Relaxed structures from a DFT study of Cd on Sb's site in BiSbTe3 (P2/m)

They can include metastable forms and reference structures, such as a clean host or a free molecule. Learned potentials proposed many of the starting structures, and made any amorphous part.

A periodic cell (Bi10CdSb9Te30, charge -1), relaxed in r2SCAN+rVV10:
50
Lattice="-7.5259 8.6777 0.0044 5.0161 4.3389 10.3884 2.5098 8.6777 -10.3928" pbc="T T T"
Sb 1.272 10.87 -8.4
Bi -2.532 13.031 -8.365
Te 0.096 8.664 -6.702
Te 0.097 13.018 -6.74
Te 3.729 10.85 -6.63
Te -3.787 15.191 -6.626
Te -1.198 6.529 -3.761
Te -1.204 15.174 -3.767
Te 2.433 8.653 -3.673
Te -1.259 10.839 -3.73
Te -5.101 13.031 -3.691
Te 2.411 13.028 -3.629
Cd 1.241 10.809 -2.091
Sb 1.281 6.528 -2.017
Bi -2.498 8.689 -2.038
Sb -6.289 10.843 -1.991
Bi -2.491 12.98 -2.047
Bi 5.005 13.003 -2.043
Sb 1.257 15.149 -2.014
Bi -2.515 17.324 -2.038
Te -0.003 4.337 0.002
Te -3.765 6.502 0.01
Te 3.757 6.51 0.011
Te -7.519 8.675 -0.001
Te 0.023 8.728 -0.024
Te 3.754 10.842 -0.008
Te -3.76 10.852 0.002
Te 0.034 12.976 -0.009
Te 3.77 15.185 -0.01
Te -0.001 17.355 0.011
Bi 2.506 4.357 2.034
Sb -1.222 6.546 1.959
Bi -5.031 8.679 2.035
Bi 2.521 8.685 2.043
Sb -1.213 10.85 1.968
Sb 6.268 10.847 1.969
Bi 2.506 13.022 2.028
Sb -1.211 15.167 1.973
Te -2.405 8.658 3.673
Te 5.122 8.665 3.678
Te -2.407 13.002 3.677
Te 1.203 15.177 3.747
Te 1.217 6.508 3.754
Te 1.219 10.852 3.762
Te 3.794 6.507 6.625
Te -3.735 10.832 6.634
Te -0.085 8.682 6.707
Te -0.108 13.028 6.714
Bi 2.528 8.676 8.352
Sb -1.281 10.832 8.407

A periodic cell (Bi10CdSb9Te30, charge +1), relaxed in r2SCAN+rVV10:
50
Lattice="-7.5259 8.6777 0.0044 5.0161 4.3389 10.3884 2.5098 8.6777 -10.3928" pbc="T T T"
Bi -2.473 13.019 -8.355
Sb 1.266 10.82 -8.344
Te 0.118 8.687 -6.686
Te 0.111 12.944 -6.648
Te -3.768 15.222 -6.612
Te -1.182 6.519 -3.77
Te 2.503 9.513 -3.705
Te -1.277 10.857 -3.68
Te 2.501 12.376 -3.729
Te -5.145 13.011 -3.699
Te -1.247 15.22 -3.748
Bi 5.057 12.908 -2.075
Bi -2.575 13.024 -2.06
Bi -2.51 17.456 -2.056
Bi -2.499 8.668 -2.046
Sb -6.288 10.774 -2.047
Sb 1.159 6.388 -1.919
Sb 1.134 15.266 -1.899
Cd 0.887 10.847 -1.626
Te 0.061 4.413 -0.143
Te 3.78 15.176 -0.051
Te 0.077 17.274 -0.11
Te -3.704 6.43 -0.007
Te 3.777 6.584 -0.01
Te -3.758 10.846 -0.031
Te -0.017 13.046 0.043
Te -0.019 8.64 0.065
Te 3.777 10.852 0.081
Bi 2.548 4.393 1.944
Bi -5 8.619 1.934
Sb -1.256 10.83 2.005
Sb 6.24 10.905 2.039
Bi 2.421 13.034 2.009
Sb -1.237 6.506 2.053
Bi 2.493 8.673 2.072
Sb -1.272 15.226 2.07
Te 1.318 2.145 3.586
Te -2.411 8.645 3.682
Te 5.086 8.71 3.738
Te -2.435 13.019 3.679
Te 1.216 6.447 3.794
Te 1.211 10.873 3.775
Te 1.195 15.199 3.76
Te 3.78 6.45 6.574
Te -3.581 10.849 6.617
Te -0.107 8.662 6.663
Te -0.05 13.017 6.657
Bi 2.459 8.61 8.274
Sb -1.178 10.866 8.373
Te -2.491 12.968 10.36

A periodic cell (Bi10CdSb9Te30, charge -1), relaxed in r2SCAN+rVV10 with forces of up to 0.12 eV/Å left:
50
Lattice="-7.5259 8.6777 0.0044 5.0161 4.3389 10.3884 2.5098 8.6777 -10.3928" pbc="T T T"
Sb 1.26 10.871 -8.409
Bi -2.544 13.027 -8.353
Te 0.1 13.026 -6.756
Te 0.094 8.66 -6.709
Te 3.717 10.846 -6.626
Te -3.787 15.184 -6.617
Te -1.214 6.53 -3.765
Te -1.354 10.835 -3.785
Te -1.214 15.173 -3.762
Te 2.436 8.634 -3.702
Te -5.113 13.029 -3.692
Te 2.406 13.032 -3.639
Cd 1.13 10.793 -2.281
Sb 1.267 6.523 -2.027
Bi -2.514 8.674 -2.026
Sb -6.301 10.832 -1.991
Bi -2.516 12.981 -2.036
Bi 4.996 12.992 -2.031
Sb 1.242 15.146 -2.016
Bi -2.526 17.322 -2.037
Te -0.007 4.335 -0.007
Te -3.771 6.497 0.009
Te 3.742 6.504 0.004
Te 0.028 8.749 -0.047
Te -3.768 10.847 -0.004
Te 3.776 10.841 0.01
Te 0.03 12.97 -0.019
Te 3.762 15.18 -0.011
Te -0.006 17.346 0.009
Sb -1.222 6.554 1.939
Sb 6.236 10.831 1.941
Sb -1.219 15.141 1.943
Bi 2.5 4.347 2.039
Bi -5.041 8.664 2.049
Bi 2.515 8.689 2.049
Sb -1.216 10.837 1.951
Bi 2.505 13.017 2.025
Te 1.215 6.506 3.748
Te -2.405 8.654 3.665
Te 5.113 8.661 3.667
Te -2.409 12.993 3.667
Te 1.184 15.17 3.74
Te 1.209 10.849 3.762
Te 3.786 6.495 6.624
Te -3.747 10.824 6.632
Te -0.092 8.676 6.703
Te -0.116 13.017 6.717
Bi 2.522 8.667 8.348
Sb -1.293 10.823 8.399
Te -2.504 13.01 10.379

A periodic cell (Bi20CdSb19Te60, charge -1), relaxed in r2SCAN+rVV10:
100
Lattice="10.0357 4.3389 -10.3972 -2.5098 13.0166 10.3928 12.5419 4.3389 10.384" pbc="T T T"
Te 7.598 4.344 -6.697
Te 11.223 6.512 -6.63
Te 13.856 6.5 -3.771
Te 9.983 4.317 -3.653
Te 6.3 6.506 -3.742
Te 9.979 8.698 -3.655
Bi 5.042 4.367 -2.056
Cd 8.758 6.505 -2.091
Sb 16.286 6.504 -2.002
Bi 12.534 8.679 -2.049
Sb 8.793 10.822 -2.019
Te -0.001 0.002 0.002
Te 3.763 2.17 0.006
Te 7.554 4.382 -0.027
Te 3.763 6.508 0
Te 11.254 6.506 -0.023
Te 7.553 8.632 -0.029
Te 15.059 8.677 -0.009
Te 11.293 10.847 -0.021
Te 7.523 13.027 -0.002
Bi 2.501 4.339 2.035
Bi 10.023 4.349 2.007
Sb 6.305 6.512 1.962
Sb 13.786 6.508 1.955
Bi 2.505 8.679 2.026
Bi 10.026 8.672 2.002
Bi 17.544 8.664 2.027
Sb 6.298 10.823 1.959
Sb 21.332 10.834 1.994
Sb 13.816 10.851 1.985
Bi 10.027 13.018 2.018
Bi 17.551 13.011 2.026
Sb 6.29 15.168 1.993
Sb 13.813 15.205 1.98
Bi 10.031 17.363 2.027
Te 5.097 4.347 3.674
Te 8.717 6.517 3.747
Te 16.234 6.51 3.742
Te 5.1 8.679 3.672
Te 12.61 8.676 3.667
Te 8.717 10.843 3.733
Te 16.226 10.849 3.741
Te 5.094 13.007 3.678
Te 12.613 13.018 3.677
Te 20.139 13.016 3.69
Te 8.722 15.176 3.741
Te 16.238 15.19 3.748
Te 12.619 17.366 3.676
Te 1.196 6.523 3.753
Te 3.833 6.503 6.636
Te 11.36 6.503 6.632
Te 11.356 10.84 6.63
Te 3.836 10.854 6.634
Te 3.842 15.199 6.625
Te 11.362 15.179 6.635
Te 18.887 15.171 6.614
Te 7.456 4.331 6.699
Te -0.066 8.68 6.701
Te 7.457 8.677 6.7
Te 14.982 8.673 6.697
Te 7.462 13.012 6.695
Te 14.98 13.017 6.697
Te 14.986 17.351 6.692
Bi 17.583 12.993 8.33
Bi 17.579 17.341 8.35
Bi 10.031 17.351 8.347
Bi 10.047 4.334 8.358
Sb 6.256 6.505 8.397
Sb 13.79 6.505 8.394
Bi 2.523 8.682 8.358
Bi 10.045 8.675 8.36
Sb -1.264 10.842 8.4
Sb 13.785 10.843 8.391
Sb 6.264 10.856 8.395
Bi 2.531 13.035 8.358
Bi 10.049 13.016 8.355
Sb 6.283 15.214 8.365
Sb 13.791 15.185 8.392
Te 8.785 6.508 10.388
Te 5.021 8.678 10.385
Te 12.545 8.678 10.386
Te 8.782 10.845 10.391
Te 1.26 10.855 10.384
Te 5.016 13.011 10.4
Te 12.544 13.017 10.386
Te 8.787 15.182 10.393
Te 16.31 15.191 10.382
Te 12.547 17.355 10.39
Te 16.306 19.523 10.376
Sb 11.305 10.845 12.388
Bi 7.511 13.02 12.419
Sb 3.788 15.213 12.357
Sb 11.304 15.195 12.379
Bi 15.044 17.353 12.411
Te 10.104 13.022 14.078
Te 6.203 15.198 14.135
Te 13.735 15.193 14.145
Te 10.102 17.365 14.068
Te 8.848 15.178 17.022
Te 12.48 17.356 17.087

A periodic cell (Bi20CdSb19Te60, charge -1), relaxed in r2SCAN+rVV10:
100
Lattice="10.0357 4.3389 -10.3972 -2.5098 13.0166 10.3928 12.5419 4.3389 10.384" pbc="T T T"
Te 7.598 4.327 -6.696
Te 11.223 6.5 -6.638
Te 6.251 6.521 -3.759
Te 13.856 6.511 -3.763
Te 9.988 4.317 -3.665
Te 9.973 8.706 -3.65
Cd 8.709 6.493 -2.178
Bi 5.024 4.365 -2.049
Sb 16.284 6.509 -1.997
Bi 12.534 8.677 -2.04
Sb 8.78 10.824 -2.009
Te 3.759 2.167 0.004
Te 7.558 4.396 -0.043
Te 3.758 6.51 0
Te 11.268 6.501 -0.013
Te 7.552 8.636 -0.039
Te 15.06 8.679 -0.004
Te 22.571 8.677 -0.008
Te 18.816 10.848 -0.006
Te 11.281 10.853 -0.022
Te 7.525 13.022 0.001
Sb 13.771 6.506 1.94
Bi 2.499 4.337 2.033
Bi 10.025 4.346 2.005
Sb 6.305 6.512 1.952
Bi 2.502 8.682 2.023
Bi 10.019 8.672 1.992
Bi 17.54 8.657 2.038
Sb 6.293 10.816 1.952
Sb 13.809 10.847 1.98
Sb 21.328 10.83 1.991
Bi 10.023 13.02 2.02
Bi 17.547 13.009 2.022
Sb 6.286 15.162 1.995
Sb 13.813 15.204 1.975
Bi 10.026 17.358 2.024
Te 5.1 4.337 3.663
Te 1.196 6.514 3.741
Te 8.715 6.506 3.735
Te 16.232 6.499 3.746
Te 5.094 8.657 3.664
Te 12.604 8.659 3.657
Te 8.711 10.836 3.722
Te 16.215 10.837 3.736
Te 5.098 12.992 3.674
Te 12.608 13.004 3.669
Te 20.131 13.001 3.681
Te 8.715 15.17 3.741
Te 16.236 15.178 3.74
Te 12.614 17.359 3.655
Te 3.829 6.51 6.642
Te 11.355 6.516 6.641
Te 3.833 10.862 6.636
Te 11.351 10.852 6.638
Te 3.836 15.211 6.633
Te 11.359 15.194 6.643
Te 18.878 15.187 6.623
Te 7.455 4.348 6.707
Te -0.072 8.692 6.71
Te 7.457 8.695 6.71
Te 14.972 8.687 6.705
Te 7.462 13.029 6.702
Te 14.969 13.032 6.702
Te 14.98 17.365 6.704
Bi 17.562 13.004 8.341
Bi 10.042 4.34 8.366
Sb 6.249 6.509 8.401
Sb 13.782 6.507 8.401
Bi 2.519 8.683 8.359
Bi 10.04 8.677 8.366
Sb -1.269 10.845 8.407
Sb 13.775 10.847 8.397
Sb 6.259 10.858 8.397
Bi 2.525 13.033 8.361
Bi 10.047 13.019 8.357
Sb 6.277 15.224 8.368
Sb 13.783 15.188 8.403
Bi 17.571 17.344 8.357
Bi 10.033 17.354 8.36
Te 5.017 8.677 10.384
Te 12.539 8.677 10.39
Te 8.778 10.845 10.391
Te 1.256 10.855 10.384
Te 5.016 13.016 10.394
Te 12.538 13.015 10.389
Te 8.786 15.179 10.394
Te 16.305 15.195 10.389
Te 12.546 17.358 10.393
Te 16.302 19.526 10.386
Sb 3.791 15.215 12.341
Sb 11.299 10.843 12.383
Bi 7.509 13.018 12.419
Sb 11.306 15.192 12.379
Bi 15.04 17.357 12.422
Te 10.099 13.008 14.069
Te 6.203 15.192 14.126
Te 13.736 15.176 14.142
Te 10.096 17.35 14.061
Te 8.842 15.191 17.035
Te 12.475 17.37 17.096

A periodic cell (Bi10CdSb9Te30, charge -1), relaxed in HSE06:
50
Lattice="-7.5259 8.6777 0.0044 5.0161 4.3389 10.3884 2.5098 8.6777 -10.3928" pbc="T T T"
Sb 1.274 10.883 -8.409
Bi -2.534 13.042 -8.377
Te 0.097 13.017 -6.764
Te 0.092 8.671 -6.74
Te 3.717 10.857 -6.664
Te -3.797 15.194 -6.665
Te -1.19 6.525 -3.726
Te -1.279 10.839 -3.707
Te -5.098 13.025 -3.651
Te -1.191 15.169 -3.726
Te 2.46 8.623 -3.646
Te 2.434 13.048 -3.61
Cd 1.232 10.805 -2.096
Sb 1.276 6.524 -2.013
Bi -2.487 8.688 -2.027
Sb -6.291 10.833 -1.981
Bi -2.487 12.973 -2.034
Bi 5.01 13.002 -2.024
Sb 1.257 15.141 -2.009
Bi -2.509 17.318 -2.024
Te -0.005 4.33 0.008
Te -3.766 6.498 0.013
Te 3.751 6.512 0.011
Te -7.512 8.675 0.003
Te 0.017 8.724 -0.013
Te -3.76 10.849 0.001
Te 3.76 10.846 0
Te 0.029 12.976 -0.007
Te 3.772 15.187 -0.006
Te -0.001 17.359 0.02
Bi 2.501 4.36 2.021
Sb -1.224 6.547 1.958
Bi -5.039 8.68 2.026
Bi 2.516 8.688 2.024
Sb -1.211 10.856 1.957
Sb 6.271 10.854 1.961
Bi 2.504 13.024 2.015
Sb -1.21 15.175 1.968
Te -2.408 8.664 3.635
Te 5.114 8.671 3.638
Te -2.411 13.009 3.642
Te 1.209 6.518 3.711
Te 1.205 10.855 3.721
Te 1.192 15.182 3.706
Te 3.81 6.501 6.665
Te -0.084 8.679 6.74
Te -3.724 10.829 6.672
Te -0.106 13.019 6.75
Bi 2.536 8.673 8.366
Sb -1.286 10.824 8.418

A periodic cell (Bi10CdSb9Te30, net moment 1 μB), relaxed in HSE06:
50
Lattice="-7.5259 8.6777 0.0044 5.0161 4.3389 10.3884 2.5098 8.6777 -10.3928" pbc="T T T"
Sb 1.264 10.88 -8.389
Bi -2.541 13.057 -8.342
Te 0.092 8.667 -6.706
Te 0.104 13.021 -6.733
Te 3.71 10.855 -6.634
Te -3.78 15.196 -6.611
Te -1.345 10.84 -3.76
Te -1.184 6.523 -3.743
Te -5.108 13.027 -3.663
Te -1.19 15.186 -3.743
Te 2.447 8.642 -3.622
Te 2.438 13.057 -3.61
Cd 1.122 10.822 -2.14
Sb 1.271 6.513 -2.011
Bi -2.503 8.681 -2.046
Sb -6.292 10.823 -1.992
Bi -2.499 12.974 -2.049
Bi 5.003 13.005 -2.003
Sb 1.254 15.14 -2.025
Bi -2.506 17.32 -2.028
Te 0.054 12.956 -0.052
Te -0.008 4.315 0.017
Te -3.768 6.502 0.023
Te 3.742 6.507 0.005
Te -7.508 8.682 0.021
Te 0.016 8.724 -0.021
Te -3.748 10.848 0.001
Te 3.815 10.857 0.046
Te 3.767 15.195 0.004
Te 0.004 17.366 0.037
Bi 2.496 4.356 2.036
Sb -1.237 6.544 1.974
Bi 2.497 8.681 2.022
Sb -1.212 10.857 1.959
Sb 6.264 10.852 1.962
Bi 2.512 13.019 2.03
Sb -1.226 15.186 1.998
Bi -5.05 8.676 2.062
Te 1.212 6.517 3.724
Te -2.393 8.679 3.652
Te 5.114 8.653 3.656
Te 1.203 10.844 3.735
Te -2.408 13.005 3.661
Te 1.166 15.174 3.721
Te 3.815 6.507 6.671
Te -0.085 8.694 6.732
Te -3.73 10.84 6.669
Te -0.113 13.005 6.732
Bi 2.537 8.678 8.37
Sb -1.293 10.816 8.412

A periodic cell (Bi10CdSb9Te30, charge +1), relaxed in HSE06:
50
Lattice="-7.5259 8.6777 0.0044 5.0161 4.3389 10.3884 2.5098 8.6777 -10.3928" pbc="T T T"
Bi -2.461 13.016 -8.364
Sb 1.266 10.82 -8.339
Te 0.128 8.695 -6.728
Te 0.115 12.934 -6.667
Te -3.754 15.209 -6.667
Te -1.193 6.499 -3.739
Te 2.537 9.537 -3.703
Te -1.289 10.859 -3.667
Te 2.538 12.338 -3.732
Te -5.156 12.994 -3.677
Te -1.248 15.235 -3.701
Bi 5.061 12.902 -2.056
Bi -2.588 13.016 -2.06
Bi -2.501 8.665 -2.048
Sb -6.289 10.759 -2.047
Bi -2.507 17.47 -2.04
Sb 1.141 6.353 -1.916
Sb 1.122 15.299 -1.876
Cd 0.874 10.842 -1.629
Te 0.064 4.418 -0.148
Te 0.081 17.268 -0.104
Te -3.707 6.433 0.001
Te 3.774 6.585 -0.005
Te -3.753 10.845 -0.029
Te -0.014 13.048 0.042
Te 3.781 15.177 -0.047
Te -0.023 8.634 0.069
Te 3.798 10.855 0.087
Bi 2.554 4.39 1.937
Bi -5.01 8.631 1.932
Sb -1.256 10.829 2.004
Sb 6.237 10.912 2.039
Bi 2.403 13.038 1.989
Sb -1.24 6.513 2.065
Bi 2.498 8.681 2.052
Sb -1.282 15.224 2.078
Te 1.299 2.16 3.567
Te 1.228 6.461 3.744
Te -2.406 8.649 3.663
Te 5.095 8.714 3.719
Te 1.206 10.881 3.739
Te -2.43 13.017 3.657
Te 1.183 15.195 3.726
Te 3.787 6.441 6.612
Te -0.119 8.678 6.688
Te -3.572 10.851 6.659
Te -0.058 13.011 6.676
Bi 2.441 8.601 8.29
Sb -1.175 10.87 8.38
Te -2.483 12.972 10.366

A periodic cell (Bi10CdSb9Te30, charge -1), relaxed in DD-RSH-CAM:
50
Lattice="-7.5259 8.6777 0.0044 5.0161 4.3389 10.3884 2.5098 8.6777 -10.3928" pbc="T T T"
Sb 1.275 10.879 -8.405
Bi -2.532 13.039 -8.366
Te 0.097 8.669 -6.711
Te 0.097 13.015 -6.739
Te 3.72 10.857 -6.63
Te -3.792 15.192 -6.632
Te -1.195 6.526 -3.759
Te -1.196 15.171 -3.76
Te 2.455 8.623 -3.679
Te -1.285 10.838 -3.745
Te -5.101 13.026 -3.68
Te 2.431 13.055 -3.643
Cd 1.232 10.81 -2.099
Sb 1.274 6.526 -2.016
Bi -2.491 8.687 -2.036
Sb -6.292 10.837 -1.985
Bi -2.488 12.976 -2.044
Bi 5.009 13.002 -2.035
Sb 1.254 15.145 -2.012
Bi -2.511 17.32 -2.034
Te -0.004 4.332 0.006
Te -3.765 6.499 0.013
Te 3.753 6.51 0.01
Te -7.513 8.675 0.002
Te 0.016 8.719 -0.011
Te -3.76 10.849 0
Te 3.766 10.845 0.003
Te 0.028 12.98 -0.004
Te 3.771 15.187 -0.008
Te 0 17.356 0.018
Bi 2.502 4.359 2.032
Sb -1.222 6.541 1.963
Bi -5.036 8.679 2.037
Bi 2.518 8.687 2.037
Sb -1.21 10.853 1.962
Sb 6.276 10.851 1.965
Bi 2.505 13.024 2.027
Sb -1.209 15.175 1.973
Te 1.214 6.515 3.745
Te -2.405 8.661 3.662
Te 5.117 8.671 3.668
Te -2.407 13.007 3.669
Te 1.194 15.183 3.74
Te 1.21 10.854 3.755
Te 3.805 6.502 6.631
Te -3.728 10.829 6.637
Te -0.086 8.681 6.713
Te -0.109 13.022 6.724
Bi 2.533 8.674 8.355
Sb -1.287 10.826 8.414

A periodic cell (Bi10CdSb9Te30, net moment 1 μB), relaxed in DD-RSH-CAM:
50
Lattice="-7.5259 8.6777 0.0044 5.0161 4.3389 10.3884 2.5098 8.6777 -10.3928" pbc="T T T"
Sb 1.265 10.876 -8.384
Bi -2.539 13.053 -8.331
Te 0.096 8.665 -6.679
Te 0.103 13.018 -6.709
Te 3.714 10.856 -6.602
Te -3.778 15.195 -6.58
Te -1.188 6.523 -3.773
Te -1.35 10.84 -3.795
Te -1.197 15.187 -3.776
Te 2.445 8.64 -3.656
Te -5.109 13.029 -3.691
Te 2.438 13.063 -3.643
Bi -2.505 8.68 -2.054
Cd 1.125 10.826 -2.144
Bi -2.499 12.977 -2.058
Sb 1.269 6.515 -2.014
Sb -6.294 10.827 -1.997
Bi 5.002 13.005 -2.013
Sb 1.252 15.144 -2.03
Bi -2.507 17.321 -2.036
Te -0.007 4.318 0.014
Te -3.767 6.502 0.022
Te 3.744 6.506 0.005
Te -7.509 8.684 0.02
Te 0.015 8.719 -0.018
Te -3.749 10.848 0.001
Te 3.816 10.855 0.049
Te 0.053 12.962 -0.047
Te 3.765 15.196 0.004
Te 0.005 17.362 0.035
Bi 2.497 4.356 2.046
Sb -1.235 6.54 1.98
Bi 2.5 8.68 2.035
Sb 6.269 10.849 1.969
Sb -1.212 10.855 1.966
Bi 2.514 13.02 2.041
Sb -1.226 15.184 2.002
Bi -5.046 8.676 2.073
Te -2.393 8.674 3.678
Te 5.114 8.652 3.683
Te -2.408 13.003 3.688
Te 1.217 6.515 3.756
Te 1.21 10.843 3.766
Te 1.168 15.175 3.753
Te 3.808 6.507 6.639
Te -3.736 10.841 6.637
Te -0.084 8.696 6.707
Te -0.115 13.007 6.708
Bi 2.535 8.678 8.359
Sb -1.295 10.819 8.407

A periodic cell (Bi10CdSb9Te30, charge +1), relaxed in DD-RSH-CAM:
50
Lattice="-7.5259 8.6777 0.0044 5.0161 4.3389 10.3884 2.5098 8.6777 -10.3928" pbc="T T T"
Bi -2.466 13.014 -8.351
Sb 1.268 10.82 -8.338
Te 0.123 8.694 -6.7
Te 0.112 12.932 -6.642
Te -3.753 15.215 -6.634
Te -1.188 6.509 -3.768
Te 2.517 12.354 -3.763
Te 2.527 9.533 -3.726
Te -1.289 10.858 -3.694
Te -5.156 13.006 -3.701
Te -1.246 15.229 -3.733
Bi -2.504 8.664 -2.058
Sb -6.29 10.769 -2.053
Bi 5.055 12.905 -2.074
Bi -2.582 13.019 -2.069
Bi -2.506 17.462 -2.054
Sb 1.151 6.374 -1.923
Sb 1.132 15.28 -1.889
Cd 0.88 10.846 -1.629
Te 0.061 4.412 -0.147
Te 0.077 17.273 -0.106
Te -3.706 6.431 -0.002
Te 3.776 6.584 -0.009
Te -3.755 10.845 -0.032
Te 3.783 15.179 -0.046
Te -0.028 8.627 0.076
Te 3.796 10.853 0.088
Te -0.024 13.059 0.051
Bi 2.552 4.39 1.945
Bi -5.001 8.629 1.941
Sb -1.255 10.828 2.01
Sb 6.239 10.908 2.049
Bi 2.415 13.036 2.007
Sb -1.24 6.501 2.071
Bi 2.499 8.68 2.071
Sb -1.278 15.23 2.081
Te 1.309 2.156 3.59
Te -2.404 8.645 3.685
Te -2.429 13.016 3.674
Te 1.229 6.453 3.777
Te 5.092 8.711 3.75
Te 1.212 10.879 3.771
Te 1.185 15.196 3.756
Te 3.779 6.443 6.58
Te -3.577 10.851 6.63
Te -0.119 8.671 6.664
Te -0.06 13.014 6.655
Bi 2.45 8.606 8.274
Sb -1.178 10.865 8.374
Te -2.489 12.97 10.363
